Calculated properties

Q: What does PBE0@PBE give for the (110) surface of SiO2 (space group I-4) (12.5 Å film)?
A: The conduction band minimum below the vacuum level is 3.58 eV.
As measured, SiO2 (amorphous) has an electron affinity of 0.9 eV (300 K, approximate).

Task: estimate the HSE06@PBE result for the (010) surface of Ta2O5 (space group Cmmm) (13.1 Å film).
Answer: calculated band-gap energy 2.91 eV
As measured, bulk Ta2O5 (phase not stated) has a band gap of 4.0 eV (approximate).

Task: estimate the DFT-PBEsol result for ScInN2 (space group #156).
Answer: atomic volume 14.7 Å^3/atom

Q: What does rSCAN give for MoGeSi (space group #107)?
A: The calculated band-gap energy is 0.00 eV.